DFT results

ordered RbLiSe0.5Te0.5 (P4mm) | DD-r2SCANH | theoretical band gap 4.06 eV
2H-tungsten disulfide (P63/mmc), at p = 1.5 GPa | LDA | theoretical band gap 0.73 eV [expt.: WS2 (2H, P63/mmc) at ambient pressure: band gap 1.35 eV (single crystal, 300 K, indirect, optical absorption)]
ScTiS (P4/nmm) | HSE06 | theoretical band gap 0.00 eV
ordered SnS0.2Se0.4Te0.4 (I4mm), at the lattice parameters of Pb5SSe2Te2 | r²SCAN | theoretical band gap 0.45 eV
H2Pb2SOI2 (Cm) | DD-r2SCANH | theoretical band gap 3.16 eV
In2AlP2As (Cm) | LDA | theoretical band gap 0.59 eV
Y6InBiC2 (Fm-3m) | SCAN | theoretical band gap 0.00 eV
Gd2AsN (P4/mmm) | HSE06 | theoretical band gap 0.00 eV
TiRu2RhAl2 (Cmmm) | optB88-vdW | theoretical band gap 0.00 eV
ZrS2Br2 (C2/m) | rVV10 | theoretical band gap 1.35 eV
ordered Cs0.25Rb0.75Br2 (Cm) | LDA | theoretical band gap 1.80 eV
Ba2Rh2Zn (R-3m) | AM05 | theoretical band gap 0.00 eV
BaCdAu2Ga (I-4m2) | HSE06 | theoretical band gap 0.00 eV
ordered Mg0.5Cd0.5F2 (I41md) | r2SCAN+D4 | theoretical band gap 4.87 eV
ordered Sc0.5Al0.5N (P-4m2), +2% biaxial strain in (001), no Poisson relaxation | GW (G0W0 from HSE06) | theoretical band gap 3.73 eV
CdZn2S3 (I-4m2), ε_biax = +0.75% in the (001) plane | PBEsol | theoretical band gap 1.56 eV
MgCd3S2Se2 (R3m), on the lattice of MgPb3S2Se2 | HSEsol | theoretical band gap 1.29 eV
Ag2CuGaF6 (C2/m) | HSE06 (remark: doubtful: it relaxed to a cell whose proportions differ from the given one's by over 8%) | theoretical band gap 2.73 eV
Cd2Be3STe4 (R3m) | r²SCAN | theoretical band gap 0.97 eV
ZnCuSi (F-43m), on the lattice of AuCuSi | PBEsol | theoretical band gap 0.00 eV
LiBaSrCuO4 (Pmmm) | HSE06 (remark: doubtful: two programs disagree under PBEsol) | theoretical band gap 1.93 eV
CaY2SnO6 (R3), ε_biax = +4.5% in the (10-10) plane | HSE06 | theoretical band gap 4.94 eV
B3As2Bi (P3m1) | HSE06 | theoretical band gap 0.80 eV
Hf2NbGa (P4/mmm) | r²SCAN | theoretical band gap 0.00 eV